{"formula": "GaAl2As3", "sg": "P3m1", "xc": "GW (G₀W₀@PBE)", "calculated electronic band gap [eV]": 1.79}